When the (100) surface of tetragonal WO3 (space group P4/ncc) (13.2 Å film) is calculated with r2SCAN (remark: doubtful: it includes the strain energy of another functional's geometry), the surface energy is 0.98 J/m2. When a sheet of Sb2SSeI2 (space group Pmc21) (2 layers) is calculated with LDA, the electron affinity is 4.65 eV. We ran rev-vdW-DF2 on a hafnium-for-niobium substitution (HfNb) in B1 CNb (1-in-16 replacement) and found that its density of states within about 0.4 eV of the Fermi level is 0.361 states/eV per atom. We ran PBE+D3(BJ) on a sheet of VSnS2Se2 (space group Pm) (2 layers) and found that its mean distance to the nearest neighbour is 2.451 Å, its height between the outermost atoms is 8.750 Å and its mean spacing of the layers is 5.767 Å. When a nitrogen-for-oxygen substitution (NO) in cubic O2Ti (space group Fd-3m) (1-in-16 replacement) is calculated with PBEsol, the net spin moment of the cell is 1 μB and the largest spin moment on one atom is 0.511 μB. When a neutral missing arsenic atom (VAs) in tetragonal Al3As2P (space group I-4m2) (54-atom cell, chemical potentials of the pure elements) is calculated with PBEsol, the formation energy is 3.83 eV. We ran r2SCAN on monoclinic Ge2O6Sn (space group C2/c) and found that its formation energy is -1.79 eV/atom. When a lead-for-indium substitution (PbIn) (next to 4 As) in tetragonal As2In3P (space group I-4m2) (-1.5% equibiaxial strain parallel to (001), Pb doping level 16.7%) is calculated with LDA (remark: doubtful), the net spin moment of the cell is 0.000 μB and the largest spin moment on one atom is 0.000 μB. We ran PBE+D3(BJ) on monoclinic ordered WS1.5Se0.5 (space group C2/m) and found that its lattice constant a is 25.29 Å, its lattice constant b is 3.185 Å and its lattice constant c is 5.512 Å. When monoclinic ordered In0.5Ga0.25Al0.25P (space group Pm) is calculated with PBEsol, the density is 4.106 g/cm³, the mean distance to the nearest neighbour is 2.405 Å, the lattice constant a is 6.934 Å, the lattice constant b is 4.005 Å, the lattice constant c is 6.951 Å and the β of the conventional cell is 109.4 °. When the (001) surface of HfZrO4 (space group P21/c) (5.4 Å film) is calculated with PBE, the calculated smallest direct gap is 3.513 eV. When the (100) orthorhombic ordered PtGe0.5Si0.5 surface (space group Pmn2_1) (7.3 Å slab) is calculated with PBE, the density of states within about 0.2 eV of the Fermi level is 0.397 states/eV per atom. We ran PBEsol on a lithium-for-cadmium substitution (LiCd) in wurtzite CdS (space group P6_3mc) (1-in-18 replacement) and found that its substitution energy is 0.13 eV. We ran rVV10 on the (010) orthorhombic Na2O2Pt surface (space group Immm) (7.0 Å slab) (remark: doubtful: it includes the strain energy of another functional's geometry) and found that its surface energy is 0.88 J/m2. We ran r2SCAN+SOC on tetragonal CHf2N2Ti (space group I4/mmm) and found that its density of states within about 0.2 eV of the Fermi level is 0.264 states/eV per atom. We ran LDA on TaNb3As4P4 (space group Cm) and found that its density of states within about 0.4 eV of the Fermi level is 0.145 states/eV per atom. When orthorhombic PdPt3Si2Sn2Ti4 (space group Cmm2) is calculated with r2SCAN, the volume is 18.3 Å³/atom. When monoclinic ordered Sn0.5Si0.5O2 (space group C2) is calculated with PBE (remark: doubtful), the hole mass (harmonic mean over directions) is 2.091 m_e. When a neutral missing lead atom (VPb) (next to 6 S) in rhombohedral ordered PbS0.5Se0.25Te0.25 (space group R3m) (supercell size: 32 atoms) is calculated with optB88-vdW, the calculated widest gap near the Fermi level is 0.710 eV and the calculated gap between filled and empty levels is 0.000 eV. We ran PBEsol on tetragonal CoRu (space group P4/mmm) and found that its lattice constant a is 2.556 Å, its lattice constant c is 3.589 Å, its density is 11.33 g/cm³, its mean distance to the nearest neighbour is 2.547 Å and its shortest distance between two atoms is 2.547 Å. When neutral nitrogen in an interstitial position (N_i) in ζ-C3Nb4 (Nb-rich limit, 28-atom supercell) is calculated with PET-OMat-S (machine-learned potential), the formation energy is -2.24 eV. When orthorhombic CrNa2O4 (space group Cmcm) is calculated with r2SCAN (remark: doubtful), the electron effective mass is 3.40 m_e. When the (001) orthorhombic FeMo2 surface (space group Fmmm) (12.9 Å slab) is calculated with EAM (force field), the surface energy is 2.41 J/m2. We ran HSE06@PBE on the (11-20) trigonal ordered GaP0.5As0.5 surface (space group P3m1) (5.9 Å slab) and found that its calculated smallest direct gap is 2.080 eV. Experiment gives GaP0.5As0.5 (alloy, F-43m) a smallest direct gap of 2.04 eV (polycrystal, 1e+17 carriers per cm³, 300 K, electroreflectance). We ran PBEsol on W4Ta3Mo (space group Pm) and found that its volume is 16.6 Å³/atom. We ran PBE on an arsenic-for-germanium substitution (AsGe) in rhombohedral ordered Ge0.25Si0.75 (space group R3m) (+4.5% (0001) biaxial strain ({111} of the parent cubic lattice), 12.5% As-doped) and found that its lattice constant a is 4.096 Å, its lattice constant c is 18.72 Å, its mean distance from the doped site to its 4 nearest neighbours is 2.509 Å and its change in volume per atom is -0.915 %. We ran revPBE on HfZr2Si3O12 (space group P2) and found that its electron effective mass is 1.58 m_e. We ran HSE06 on the (001) tetragonal C2Ca surface (space group I4/mmm) (6.3 Å slab) and found that its ionization potential is 6.83 eV. We ran optB88-vdW on the (10-10) trigonal N2TaZr surface (space group P-3m1) (5.2 Å slab) (remark: doubtful: it includes the strain energy of another functional's geometry) and found that its surface energy is 1.96 J/m2. When tetragonal Al2CoCu (space group P4/mmm) is calculated with SevenNet-0 (machine-learned potential), the volume is 12.6 Å³/atom. We ran PBE0@PBE on the (010) monoclinic GaN2OP surface (space group Cm) (8.8 Å slab) and found that its ionization potential is 8.53 eV. We ran LDA on the neutral barium self-interstitial (Ba_i) in tetragonal Ba2IrO4 (space group I4/mmm) (35-atom cell, chemical potentials of the pure elements) and found that its formation energy is 1.90 eV.